DFT results

With PBEsol, we obtain for orthorhombic Y3Au3Ag3InGa2 (Imm2) a volume of 19.4 Å³/atom.
With PET-OMat-S (machine-learned potential), we obtain for BaSr2Fe2O6 (I4/mmm) (remark: not the ground state) a volume of 15.1 Å³/atom.
Calculations on cubic Fe3AuN (Pm-3m) with PET-OMat-S (machine-learned potential) yield a volume of 11.8 Å³/atom.
Calculations on Cr3W3B8 (P-1) with PBEsol yield a volume of 8.8 Å³/atom.
Calculations on AlInGa2P3Sb (Pm) with PBEsol yield a volume of 23.4 Å³/atom.
With r2SCAN, we obtain for Li4SrBi2 (R-3m) a volume of 24.5 Å³/atom.
With MACE-MPA-0 (machine-learned potential), we obtain for orthorhombic Zr3Co3Zn2Hg (Amm2) a volume of 16.3 Å³/atom.
Calculations on HfS2 (Fd-3m) with PET-MAD-S 1.6 (machine-learned potential) yield a volume of 23.1 Å³/atom.
Calculations on monoclinic Co3GaAl2In (C2/m) with r2SCAN yield a volume of 13.8 Å³/atom.
Calculations on orthorhombic FeCoNi3 (Cmcm) with r2SCAN yield a volume of 10.8 Å³/atom.
Calculations on In3GaPAs3 (P1) with r2SCAN yield a volume of 26.3 Å³/atom.
With PBEsol, we obtain for tetragonal AgSn (I4/m) a volume of 21.9 Å³/atom.
With LDA, we obtain for tetragonal Cu4Pd2Co8NiPt (I4/mmm) a volume of 11.2 Å³/atom.
With EAM (force field), we obtain for Pt2NiCu5 (R3m) a volume of 12.2 Å³/atom.
With PBEsol, we obtain for tetragonal Ba3SrCa2 (P4/mmm) a volume of 51.4 Å³/atom.
With PBEsol, we obtain for MnNi2Zn (I4/mmm) a volume of 11.4 Å³/atom.